First-principles data

Q: What does binary-encounter-Bethe (BEB) theory on Hartree-Fock orbitals with an ωB97M-V threshold give for gaseous PH2(OEt) (name: ethoxyphosphine) (remark: not checked against measurements)?
A: The electron-impact ionization rate coefficient (Maxwellian electrons, kT = 2 eV) is 2.2e-16 m³/s, the electron-impact ionization rate coefficient (Maxwellian electrons, kT = 3 eV) is 1.8e-15 m³/s, the electron-impact ionization rate coefficient (Maxwellian electrons, kT = 5 eV) is 1.3e-14 m³/s and the electron-impact ionization rate coefficient (Maxwellian electrons, kT = 10 eV) is 6.9e-14 m³/s.

Task: estimate the r2SCAN-D4/SMD//B3LYP-D4 result for the aqueous cleavage of the Si-C bond of SiF3-CH3 (a cluster model of a low-k organosilicate) by HF2⁻ (2 further explicit waters, etchant at 1 mol/L, associative path) (remark: this method missed its lab check).
Answer: Gibbs energy barrier at 25 °C (largest rise from the reactants or any minimum reached first) 101.7 kJ/mol and log10 of the Eyring rate per bond in s⁻¹ (25 °C, 1 mol/L of etchant) -5.0

Q: What does rev-vdW-DF2 give for an adlayer of atomic Mo on Mo/N-terminated β-Mo2N(001) (slab cell with a surface area of 1.08 nm²) (remark: not checked against measurements; at best metastable in rev-vdW-DF2)?
A: The mean formation energy per adsorbate (20.4 per nm², against Mo(s)) is 0.54 eV.

Q: What does HISS give for hydrogen interstitial (H_i) in amorphous Ga$_{2}$O$_{3}$ (avg. over sites) (remark: a learned potential made the glass; not checked against measurements)?
A: The transition level below conduction band (+1/-1) is 0.33 eV, the transition level below conduction band (+1/-1, after any downhill hop at each charge) is 0.32 eV and the transition level below conduction band (+1/-1, counting only the hydride at -1) is 0.22 eV.

Q: What does r²SCAN give for Zn/Hf co-substituted wurtzite AlN with cation-site fractions of 8.33% Zn and 8.33% Hf ((0001) thin film under 0% biaxial strain, one quasirandom Al$_{40}$Zn$_{4}$Hf$_{4}$N$_{48}$ supercell) (remark: not checked against measurements)?
A: The lattice constant a is 3.166 Å and the lattice constant c is 5.016 Å.

Task: estimate the r²SCAN result for interstitial Ti in α-Si3N4 [P31c] (remark: the spin is unsure; a lower state may be missing; this charge state isn't settled).
Answer: local moment on the Ti atom (charge +3, in its PAW sphere) 0.95 μB, local moment on the Ti atom (charge +2, in its PAW sphere) 1.66 μB, local moment on the Ti atom (charge +1, in its PAW sphere) 2.15 μB and local moment on the Ti atom (charge -3, in its PAW sphere) 0.86 μB

Q: What does r2SCAN-D4//PBE0-D3(BJ) give for the gas-phase reaction InH2(iBu) → InH + isobutane (remark: not checked against measurements)?
A: The activation enthalpy at 298 K (one step) is 184.0 kJ/mol.

Task: estimate the r²SCAN result for substitutional Fe on the Al site (Fe$_{\mathrm{Al}}$) in α-aluminum(III) oxide [R$\bar{3}$c, #167] (q = +2, 3 unpaired spins).
Answer: displacement of Fe from the lattice site 0.07 Å

Task: estimate the RPBE//rev-vdW-DF2 result for the reaction Co(iPr-amd)2* + O* → Co(iPr-amd)* + CH3CH(CH3)NC(CH3)(O)NCH(CH3)CH3* on Co(0001) (iPr-amd: N,N'-diisopropylacetamidinate) (remark: the barrier may be far too high, as the path may not begin at the reactant's lowest pose; only an estimate, as no saddle converged).
Answer: activation barrier from the separately adsorbed reactants 4.01 eV

Q: What does r²SCAN give for an O atom (bonded to 1 In, 1 Ga and 1 Zn; 2.90 Å from the defect) at an O vacancy (charge 0; the missing O was bonded to 1 In, 1 Ga and 2 Zn; nearest metals Zn at 1.4 Å, Zn at 1.7 Å, In at 2.3 Å, Ga at 2.7 Å and Ga at 3.1 Å) in non-crystalline InGaZnO$_{4}$ formed by cooling at 3 kelvin per picosecond (remark: such values missed their lab check; a learned potential made the glass; includes a lasting rearrangement of the glass)?
A: The quadrupole coupling C_Q of ¹⁷O is -4.41 MHz and the field-gradient asymmetry η is 0.81.

Q: What does r²SCAN give for a Zn atom (bonded to 4 O; 3.68 Å from the defect) at an O vacancy holding one H (charge +1; as H on metal; the missing O was bonded to 2 In and 2 Zn; nearest metals Zn at 2.0 Å, In at 2.2 Å, Zn at 2.2 Å, In at 2.3 Å and Ga at 3.7 Å) in amorphous In-Ga-Zn-O (In:Ga:Zn = 5:1:6) (remark: not checked against measurements; a learned potential made the glass; without the cell's charged background, about 0.2 eV higher per unit of positive charge; with the core hole its sign may differ)?
A: The initial-state Zn 1s binding-energy shift (relative to its element's mean in the defect-free film) is 0.23 eV and the initial-state Zn 1s binding-energy shift (relative to the same atom without the defect) is 0.05 eV.

Q: What does r2SCAN+rVV10 give for a free-standing (112) slab of tetragonal (P42/nmc) Hf$_{0.5}$Zr$_{0.5}$O$_{2}$ with 8 cation layers (indices in the a, b, c = 3.6, 3.6, 5.2 Å setting, Hf/Zr alternating plane by plane, after adsorption of 1 H$_{2}$O per side per 37 Å² cell) (remark: not checked against measurements; it may have no barrier to the lower form; sensitive to the arrangement of H; only metastable)?
A: The mean bond length of O bound to 3 cations (at the face with the lower vacuum level) is 2.10 Å, the mean Bader charge of O bound to 3 cations (at the face with the lower vacuum level) is -1.31 e, the mean bond length of OH bound to 1 cation (at the face with the lower vacuum level) is 1.95 Å and the mean Bader charge of OH bound to 1 cation (at the face with the lower vacuum level) is -0.63 e.

Q: What does r2SCAN+rVV10 give for the band of the umbrella of CH3 bonded to Si (2 modes per cell) at the reacting site after the step O-H* + SiMe3Cl → O-SiMe2Cl* + CH4 on SiO$_{2}$ (amorphous, surface OH: 4.1 nm⁻²) (1.5 nm² per periodic cell) (remark: such values missed their lab check in r2SCAN+rVV10; one small patch, and a learned potential made the glass; the product may have lower forms)?
A: The harmonic wavenumber of the band's lowest mode is 1276 cm-1 and the harmonic wavenumber of the band's highest mode is 1280 cm-1.

Task: estimate the rev-vdW-DF2 result for HN(CH$_{3}$)$_{2}$* on Si-terminated PtSi(011) (setting with b < a < c).
Answer: zero-point energy change on adsorption 0.09 eV, net Bader charge on the adsorbate 0.01 e, work function change on adsorption (one adsorbate per 1.58 nm²) -0.92 eV and highest harmonic wavenumber of the adsorbate 3240 cm-1

Q: What does B2GP-PLYP-D3(BJ)//ωB97X-D3(BJ) give for the gas-phase dissociative ionization e⁻ + TiCpBr2 → TiCpBr⁺ + Br + 2 e⁻ (remark: not checked against measurements)?
A: The thermochemical threshold energy at 0 K is 10.60 eV.

Q: What does HISS give for substitutional Fe on the Hf site (Fe$_{\mathrm{Hf}}$) in baddeleyite-type hafnium(IV) oxide (M$_{tot}$ = 5 μ_B at q = -1, M$_{tot}$ = 4 μ_B at q = -2) (remark: such values missed their lab check)?
A: The relaxation energy (charge -1, from the geometry of charge -2) is 1.04 eV, the Huang Rhys factor (charge -1, from the geometry of charge -2) is 18, the effective phonon energy (charge -1, along the -1/-2 configuration coordinate) is 51 meV, the relaxation energy (charge -2, from the geometry of charge -1) is 1.04 eV, the Huang Rhys factor (charge -2, from the geometry of charge -1) is 19 and the effective phonon energy (charge -2, along the -1/-2 configuration coordinate) is 48 meV.

Task: estimate the transition-state theory on RPBE with r2SCAN+rVV10's prefactor result for a single Ru adatom on the Mo(110) surface whose outermost layer is one-quarter Pd (remark: not checked against measurements; the added element's arrangement is assumed; the prefactor is assumed, and may be tenfold off).
Answer: rate per path of exchange with a surface atom (25 °C) 0.27 s⁻¹, rate per path of exchange with a surface atom (100 °C) 100 s⁻¹, rate per path of exchange with a surface atom (250 °C) 91000 s⁻¹ and rate per path of exchange with a surface atom (400 °C) 3.9e+06 s⁻¹

Q: What does rev-vdW-DF2 give for Al(CH3CH(CH2)CH3)3Cl adsorbed on Al-terminated γ-TiAl(110)?
A: The net Bader charge on the adsorbate is -0.99 e, the work function change on adsorption (one adsorbate per 1.83 nm²) is 0.24 eV and the highest harmonic wavenumber of the adsorbate is 3007 cm-1.

Task: estimate the TASK on r2SCAN geometries result for arsenic-doped silicon (Fd-3m) with a substitutional dopant concentration of 7.7×10²⁰ cm⁻³ (1.56 at.%) (periodically repeated neutral dopants, lattice constants fixed at the undoped r2SCAN values, no SOC) (remark: not checked against measurements).
Answer: dopant scattering potential for electrons (rms matrix element times cell volume, between states 0.58 Å⁻¹ apart and 0.04 eV from the band edge) 31 eV Å³

Task: estimate the ωB97M-V/SMD//B3LYP-D4 result for Y–O bond cleavage in YF$_{2}$(H$_{2}$O)-OY(OH)$_{2}$(H$_{2}$O) (a cluster model of Y$_{2}$O$_{3}$) by HF in aqueous solution (pathway other than the lowest located, new ligand first coordinates at the metal center, 3 additional waters treated explicitly, 1 molar etchant) (remark: this method missed its lab check; the metal has fewer neighbors than in many solids, so may react far more easily than its film; the metal may hold too few waters; ωB97M-V's barriers on metals are below measured ones; forms with a further bridge, which can be much lower, were left out).
Answer: Gibbs energy barrier at 25 °C (largest rise from the reactants or any minimum reached first) 52.4 kJ/mol

Q: What does r²SCAN give for an O atom (neighbours In at 2.07 Å (which has 5 O), In at 2.14 Å (5 O), In at 2.18 Å (5 O), In at 2.33 Å (6 O)) in amorphous-phase In$_{2}$O$_{3}$ (defect-free quenched configuration #4) (remark: not checked against measurements; a learned potential made the glass)?
A: The initial-state O 1s binding-energy shift (relative to its element's mean in the defect-free film) is 0.24 eV.

Task: estimate the harmonic transition-state theory on r2SCAN+rVV10//rev-vdW-DF2 result for Cu(acac)2 + O → Cu(CH$_{3}$C(O)CHC(CH$_{2}$)O)(acac) + OH (all species adsorbed on Cu(111)) (acac: acetylacetonate) (remark: the same calculation in rev-vdW-DF2 missed its lab check on barriers; the barrier may be too low, as DFT didn't follow the whole path).
Answer: log10 of the backward rate constant in s⁻¹ (300 °C, per site at unit coverages) 4.4

Q: What does r²SCAN give for substitutional Cu on the Si site (Cu$_{\mathrm{Si}}$) in pentatitanium trisilicide [P6$_{3}$/mcm, #193] (remark: not checked against measurements)?
A: The solution energy (against bulk Cu and bulk Si) is 2.21 eV.

Task: estimate the optB88-vdW//rev-vdW-DF2 result for the reaction CCHCH2CCCH2CH2CO* + O* → CCHCHCCCH2CH2CO* + OH* on Ru(0001) (remark: not checked against measurements).
Answer: reaction energy (each species adsorbed separately) 0.66 eV

Task: estimate the r2SCAN-D4/SMD//B3LYP-D4 result for the aqueous oxidation of the Ge-Ge bond of Ge(GeH3)2(OH)-GeH3 (a cluster model of germanium) by peracetic acid (3 further explicit waters, etchant at 1 mol/L, one-step oxidation) (remark: this method missed its lab check; the change with temperature is unreliable; B3LYP-D4 and ωB97M-V disagree, so the saddle may be misplaced; ωB97M-V's barriers for Ge and SiGe are far above those from measured etch rates).
Answer: log10 of the Eyring rate per bond in s⁻¹ (80 °C, 1 mol/L of etchant) 0.4

Q: What does r²SCAN give for Sc substituting for Al at the (111) superlattice intrinsic stacking fault (SISF) in scandium trialuminide [Pm$\bar{3}$m, #221] (rigid-body shift (1/3)[$\bar{1}$$\bar{1}$2]) (remark: not checked against measurements)?
A: The segregation energy (on the site nearest the fault plane, negative if bound) is -0.120 eV, the segregation energy (on the lowest site near the fault, negative if bound) is -0.171 eV and the change in the fault energy per 1% of sites (estimated for a dilute random solution) is -15.9 mJ/m².

Q: What does DD-PBE0 give for missing oxygen atom in amorphous In-Ga-Zn oxide with In, Ga and Zn in the atomic ratio 10:1:1 (177-atom model no. 5) (remark: a learned potential made the glass; not checked against measurements)?
A: The transition level below conduction band (+2/0, between each charge's most stable site) is -0.10 eV.

Q: What does rev-vdW-DF2 give for cyclo[CCHCHCHCH] adsorbed on Ir(111)?
A: The shortest bond from adsorbate C to surface Ir is 2.04 Å, the longest C-C bond length within the adsorbate is 1.52 Å and the longest C-H bond length within the adsorbate is 1.10 Å.

Task: estimate the r²SCAN result for polar orthorhombic (Pca21) Hf0.5Zr0.5O2 with In on 12.5% of the cation sites and compensating vacancies on 3.12% of the O sites (stress-free, one quasi-random Hf14Zr14In4O62 cell, single domain, axis 1 the long one and 3 along the polarization as counted from fluorite) (remark: not checked against measurements).
Answer: piezoelectric constant d31 -1.6 pm/V, piezoelectric constant d32 -3.3 pm/V, piezoelectric constant d15 -0.3 pm/V and piezoelectric constant d24 9.2 pm/V

Task: estimate the HSE result for substitutional Li on the Si site (Li$_{\mathrm{Si}}$) in GeSi$_{3}$ [P$\bar{4}$m2, #115] (chemically ordered alloy, 2g lattice site, coordination shell of 2 Si and 2 Ge with mean radius 2.38 Å) (remark: a charge may not be stable; this method missed its lab check on levels).
Answer: emission width at 300 K (hole capture at charge -1) 0.25 eV

Task: estimate the HSE06-D3(BJ)//r2SCAN+rVV10 result for the etch step (*Si)2(*SiF)Si• + C2F6(g) → (*Si)2(*SiF)SiF + CF3(CF2)(g) (the dangling bond taking F from C2F6) on silicon (100)-(2×1) with a single fluorine on each dimer atom (1.18 nm² slab cell) (remark: not checked against measurements).
Answer: adsorption energy before reaction (negative if bound) -0.21 eV, reaction energy (from the separated reactants to the separated products) -0.27 eV, reaction energy (from the separated reactants to the adsorbed products, before desorption) -0.45 eV and desorption energy of the gaseous product 0.18 eV

Q: What does scalar-relativistic ωB97M-V give for the argon–yttrium neutral-atom pair in isolation (lowest electronic state found, relative to the separated-atom limit) (remark: not checked against measurements)?
A: The interaction energy (0.6 Å apart) is 756.4 eV, the interaction energy (0.7 Å apart) is 477.1 eV, the interaction energy (0.8 Å apart) is 312.6 eV, the interaction energy (0.9 Å apart) is 206.8 eV, the interaction energy (1 Å apart) is 138.0 eV and the interaction energy (1.1 Å apart) is 94.20 eV.